{"compound": "4H-silicon carbide", "system": "Tc atom occupying a Si lattice site (TcSi), 4H polytype, charge 0, spin 1/2, on the quasi-cubic site of Si, about C1 symmetry, nucleus: Si with 4 C at 1.88 to 1.90 Å, 3.02 Å from the atom with the most spin", "method": "PBEsol on HSE06 geometries", "∫(ρ↑ − ρ↓) dV over the atom's Voronoi cell [electrons]": 0.019}